Calculations on a C atom (bonded to 2 C and N) of intact adsorbed aniline on beta-Ga2O3 (010) (clean surface) (coverage 0.73 per nm²) with r²SCAN+rVV10 (remark: the surface is metastable, as it has a lower form) yield a shortest bond length C-C of 1.39 Å, a longest bond length C-C of 1.40 Å, a bond length C-N of 1.45 Å and a height above the adsorbate-free surface's top heavy atom of 2.1 Å.